Computed values

* ZnHf2N (space group P6_3/mmc, #194), under an applied pressure of 4.5 GPa: r2SCAN+SOC mean atomic volume 15.1 Å^3/atom